Simulation summary

- amorphous Ga-Zn-O with Ga:Zn = 5:1, O atom (bonded to 3 Ga; to 2 Ga without the defect; 3.06 Å from the defect) at an O vacancy holding one H (charge -1; as H on metal; the missing O was bonded to 3 Ga; nearest metals Ga at 1.5 Å, Ga at 1.7 Å, Ga at 2.1 Å, Ga at 3.2 Å and Ga at 3.4 Å): LAK on r²SCAN geometries (remark: such values missed their lab check; a learned potential made the glass; metals trap two of the electrons, and in HSE06 such forms are almost never as stable as charge +1) ¹⁷O QCC (C_Q) 5.33 MHz
- the gas-phase ion-pair formation e⁻ + InCl(OEt) → In(OEt)⁺ + Cl⁻ + e⁻: r²SCAN-D4//ωB97X-D3(BJ) (remark: not checked against measurements) 0 K thermochemical limit for the reaction 6.82 eV
- β-Si3N4(0001) functionalized with NH2 at 6.0/nm² and NH at 6.0/nm², band of the symmetric N-H stretch of weakly hydrogen-bonded NH2 bonded to Si (3 modes per cell) at the reacting site before the step N-H* + Hf(OMe)4 → N-Hf(OMe)3* + MeOH, 1.5 nm² cell: DFT (PBEsol) average bond length for the stretching mode 1.023 angstrom
- adsorbed Cl atom on O-precovered Mo(110), O precoverage 10.7 × 10¹⁴ cm⁻², 1.12 nm² cell: RPBE//rev-vdW-DF2 (remark: the same calculation in rev-vdW-DF2 missed its lab check on clean surfaces; the layer has a lower arrangement that the search missed) E_ad (negative = bound) -3.34 eV, ΔE_ads relative to the clean surface (positive = weaker adsorption) 0.49 eV
- the reactant complex of the gas-phase reaction CH3C(O)OH + cyclo[OSiH2OSiH2] → CH3C(O)OSiH2OSiH2OH, singlet; second reactant: a molecular model of a siloxane ring of two Si; surface modeled: silica: ωB97X-D3(BJ) relative entropy at 298 K and 1 bar (vs. separated reactants) -153.8 J/(mol K), sum of Hirshfeld charges on the atoms of the first reactant 0.11 e
- gas-phase dissociative ionization e⁻ + VMe4 → VMe3 + CH3⁺ + 2 e⁻: ωB97M-V//ωB97X-D3(BJ) (remark: not checked against measurements) 0 K thermochemical limit for the reaction 11.88 eV
- SiH2I* on Si-terminated t-WSi2(112): rev-vdW-DF2 (remark: some starts fell apart, so it may be short-lived) net charge of the adsorbed species by Bader analysis -0.08 e, ΔΦ_ads at an area of 1.24 nm² per adsorbate 0.11 eV, maximum harmonic vibrational wavenumber of the adsorbate 2145 1/cm
- amorphous InGaZnO_x (In/Ga/Zn molar ratio 2/1/1), O atom (bonded to 2 In, 1 Ga and 1 Zn; 3.11 Å from the defect) at an O vacancy (charge +2; the missing O was bonded to 2 In and 1 Zn; nearest metals In at 2.5 Å, In at 2.5 Å, Zn at 2.6 Å, Ga at 2.7 Å and Ga at 3.4 Å): HSE06 on r²SCAN geometries (remark: such values missed their lab check; a learned potential made the glass; the sign means little, as η is near 1) ¹⁷O QCC (C_Q) -2.15 MHz
- Σ99 (7 7 10)[1-10] symmetric tilt grain boundary in bcc Ta: PBEsol + Landauer transport (remark: the same calculation in r2SCAN missed its lab check; may depend on the cell's size) RA product 0.616 fΩ m², R̄ 52.1 %, Landauer conductance per unit area 0.8461 ×10¹⁵ S/m²
- wurtzite Al0.67Sc0.33N(0001) film sandwiched between two Al(111) electrodes under short-circuit boundary conditions, 8 cation planes thick, ordered alloy with zigzag chains of the rarer cation, fcc Al strained to fit the film, abrupt single-domain model, with 1/3 N added for each outermost cation at its top interface, polarized toward the top interface: PBEsol on r²SCAN+rVV10 geometries (remark: not checked against measurements; an electrode reconstructed; an electrode reconstructed in the reference capacitor) top-interface CBO shift from the stoichiometric-interface value -0.24 eV
- an O vacancy with added N near the interface of amorphous Al2O3 on amorphous In3GaZn2O8, 6.7 Å into the amorphous In3GaZn2O8 from interface 2: TASK (remark: one site in one model; shallow levels aren't counted; includes a wider rearrangement of the stack) stable charge state at the VBM of amorphous In3GaZn2O8 4 e, equilibrium charge state at E_F = E_C in a-In3GaZn2O8 -1 e
- Ga + Re system (two neutral atoms in free space), lowest electronic state found, relative to the separate atoms: scalar-relativistic r²SCAN (remark: not checked against measurements; lacks spin-orbit coupling, which matters here) interaction energy ΔE_int at 1 Å 171.2 eV, interaction energy ΔE_int at 1.1 Å 107.9 eV, interaction energy ΔE_int at 1.2 Å 68.77 eV, interaction energy ΔE_int at 1.3 Å 44.04 eV, interaction energy ΔE_int at 1.4 Å 28.24 eV, interaction energy ΔE_int at 1.5 Å 17.36 eV
- amorphous InGaZnO_x (In/Ga/Zn molar ratio 1/1/2), O atom (bonded to 1 In, 1 Ga and 1 Zn; 3.48 Å from the defect) at an O vacancy (charge +2; the missing O was bonded to 2 In and 2 Zn; nearest metals In at 2.0 Å, Zn at 2.4 Å, In at 2.5 Å, Zn at 3.2 Å and Zn at 3.3 Å): LAK on r²SCAN geometries (remark: such values missed their lab check; a learned potential made the glass; includes a lasting rearrangement of the glass) ¹⁷O QCC (C_Q) 4.10 MHz
- Σ5 (210)[001] symmetric tilt grain boundary in rutile TiO2: DFT (PBEsol) (remark: from thin grains and few k-points, so it can be tenths of an eV off; may depend on the cell's size; a lower structure may exist) calculated Eg 1.96 eV
- clean 2×1 two-atomic-layer Ge film on Si(001), neutral In atom on Si's site, 2.36 nm² cell: RPBE//r²SCAN+rVV10 (remark: r2SCAN+rVV10 missed its lab check) ΔE(9→3) between dimer rows, negative when favorable -0.85 eV, segregation energy from the ninth to the fourth atomic layer (between the dimer rows), negative if favourable -0.53 eV, E_seg, 9th → 6th layer (negative if favorable) -0.16 eV
- Si–N bond cleavage by aqueous OH⁻ in the silicon nitride cluster model Si(OH)3-NHSi(OH)3, 3 further explicit waters, etchant at 1 mol/L, associative path: ωB97M-V/C-PCM//B3LYP-D4 (remark: this method missed its lab check) Gibbs free energy change from the separated reactants to the product complex at 25 °C -68.7 kJ mol⁻¹
- Σ29 (520)[001] symmetric tilt grain boundary in CsCl-type IrAl: RPBE (remark: not checked against measurements) γ_GB 1.279 J m⁻²
- wurtzite AlN with Ca on 4.17% of the cation sites and Si on 4.17% of the cation sites, stress-free, one quasi-random Al44Ca2Si2N48 cell, single domain: r2SCAN meta-GGA (remark: not checked against measurements) elastic stiffness C11 381 GPa, elastic stiffness C12 135 GPa, elastic stiffness C13 108 GPa, elastic stiffness C33 363 GPa, elastic stiffness C44 115 GPa
- C at the CSL interface of Rh(111) with two graphene layers, one solute atom per 0.81 nm², matched at 13:16 surface cells, rotated by 13.9°, graphene strained by -1.6% and -1.6%: RPBE+D4 (remark: not checked against measurements; an idealized interface, with no sites tried inside the graphene) min E_seg vs. interstitial solute in bulk Rh (E_seg < 0: segregation favored) -0.41 eV
- wurtzite GaN (P63mc), Cd on Ga's site next to interstitial H, charge 0, Cs symmetry, local vibrational mode: the 3rd highest of 4, a bend or wag of H across its bond to N: r2SCAN meta-GGA harmonic vibrational frequency 982 1/cm
- theta-CuAl2 (I4/mcm), Ir on Al's site: r2SCAN meta-GGA (remark: not checked against measurements) algebraically smallest eigenvalue of P_ij, the elastic dipole tensor (positive if the crystal expands) -9.2 eV, intermediate eigenvalue of the elastic dipole tensor (positive for lattice expansion) -1.1 eV, highest principal component of the elastic dipole tensor, P_max (positive for expansion of the host) -0.5 eV
- Si(111), with one H on each top Si atom, ordered monolayer of the alkene C20H40 (Si-H* + R-CH=CH2 → Si-CH2CH2R*, R = octadecyl), 3.13 molecules per nm², 2 per cell: rev-vdW-DF2 (remark: this kind of calculation missed its lab check; such changes were mostly too negative) Φ_coated − Φ_uncoated (step in E_vac at zero band bending) -0.68 eV
- a single Ru adatom on W(110) with Si in a quarter of its top layer: transition-state theory on r²SCAN+rVV10 (remark: not checked against measurements; the added element's arrangement is assumed; the prefactor is assumed, and may be tenfold off) per-path rate constant for adatom exchange with a surface atom at 25 °C 610 s⁻¹, per-path rate constant for adatom exchange with a surface atom at 100 °C 54000 s⁻¹, per-path rate constant for adatom exchange with a surface atom at 250 °C 9.1e+06 s⁻¹, per-path rate constant for adatom exchange with a surface atom at 400 °C 1.6e+08 s⁻¹
- the gas-phase dissociation Si(OH)(OtBu)⁺ → Si(OtBu)⁺ + OH: ωB97M-V//ωB97X-D3(BJ) (remark: not checked against measurements) E_diss at 0 K 2.59 eV
- Si–N bond cleavage by aqueous OH⁻ in the silicon nitride cluster model Si(NH2)F2-NH2, 3 further explicit waters, etchant at 1 mol/L, associative path: DLPNO-CCSD(T)/CBS//B3LYP-D4 plus ωB97M-V/SMD solvation (remark: this method missed its lab check; ωB97M-V's Si-N barriers are far below those from measured etch rates) effective activation Gibbs energy at 25 °C (maximum rise above the lowest preceding minimum, reactants included) 45.6 kJ mol⁻¹, lg(k/s⁻¹) per bond from Eyring theory at 25 °C and c(etchant) = 1 mol/L 4.8
- splitting of CoH(PF3)4* into CoH(PF3)3* and PF3* on the CoSi2(111) surface with silicon as the outermost layer: harmonic transition-state theory on rev-vdW-DF2 (remark: this method missed its lab check on barriers) log10 of the forward rate constant in s⁻¹ at 200 °C -3.0, log10 of the forward rate constant in s⁻¹ at 300 °C 0.0, log10 of the forward rate constant in s⁻¹ at 400 °C 2.1, log10 of the reverse reaction rate per site in s⁻¹ at unit coverages and 300 °C -11.7, log10 of the reaction probability per incident gas molecule at 300 °C -13.2
- Cs + Hg system (two neutral atoms in free space), lowest electronic state found, relative to the separate atoms: scalar-relativistic Hartree-Fock (remark: not checked against measurements) interaction energy ΔE_int at 0.9 Å 599.3 eV, interaction energy ΔE_int at 1 Å 381.7 eV, interaction energy ΔE_int at 1.1 Å 245.9 eV, interaction energy ΔE_int at 1.2 Å 161.4 eV, interaction energy ΔE_int at 1.3 Å 108.2 eV, interaction energy ΔE_int at 1.4 Å 73.92 eV
- two-layer H-MoTe2 slab in parallel orientation shearing from AbA-BcB to AbA-CaC stacking order, at -2% biaxial strain, sites lettered from the bottom, anions in capitals: r²SCAN+rVV10 (remark: not checked against measurements) lattice constant (fixed at the monolayer value under this strain) 3.465 angstrom, change in the electrostatic potential step (top vacuum minus bottom vacuum) 83.7 mV, half the magnitude of the change in 2D out-of-plane polarization on switching 0.371 pC/m, interlayer binding energy 21.49 meV/Å^2, E_barrier for interlayer sliding 16.48 meV per unit cell, sliding energy barrier per unit area 1.585 meV/Å^2
- Si–N bond cleavage by F⁻ in the silicon nitride cluster model Si(OH)3-NH2 in aqueous solution, 2 further explicit waters, etchant at 1 mol/L, associative path: ωB97M-V/SMD//B3LYP-D4 (remark: this method missed its lab check; the change with temperature is unreliable; ωB97M-V's Si-N barriers are far below those from measured etch rates) effective activation Gibbs energy at 80 °C (maximum rise above the lowest preceding minimum, reactants included) 45.1 kJ mol⁻¹, lg(k/s⁻¹) per bond from Eyring theory at 80 °C and c(etchant) = 1 mol/L 6.2
- HfSiO4 (I41/amd), P on Si's site next to a vacancy of O, in its lowest form at each charge: DD-r²SCAN (remark: not checked against measurements) lowest principal value of the force dipole tensor at defect charge q = -1, Fermi level at the top of the valence band (positive when it dilates the crystal) 1.0 eV, middle eigenvalue of the elastic dipole tensor, charge state -1, E_F at the valence band maximum (positive for lattice expansion) 1.3 eV, highest principal component of the elastic dipole tensor, P_max (charge state -1, Fermi level at the valence band maximum, positive for expansion of the host) 4.1 eV
- reaction CCHC* → CHC* + C* on Ru(0001) precovered with 3.9 CN per nm², 1.02 nm² cell: harmonic transition-state theory on r²SCAN+rVV10//rev-vdW-DF2 (remark: the same calculation in rev-vdW-DF2 missed its lab check on clean surfaces' barriers) log10 of the reverse reaction rate per site in s⁻¹ at unit coverages and 300 °C 4.4
- oxidative attack of aqueous H2O2, together with HCl, on the Si–Ge bond of the SiGe model cluster Si(GeH3)(OH)2-GeH3, 3 further explicit waters, etchant at 1 mol/L, its parts already together, multistep oxidation: LC-ωPBE-D3(BJ)/SMD//B3LYP-D4 (remark: this method missed its lab check; ωB97M-V's barriers for Ge and SiGe are far above those from measured etch rates) effective activation Gibbs energy at 25 °C (maximum rise above the lowest preceding minimum, reactants included) 109.9 kJ mol⁻¹, base-10 logarithm of the per-bond Eyring rate in s⁻¹ at 25 °C and a pre-associated etchant concentration of 1 mol L⁻¹ -6.5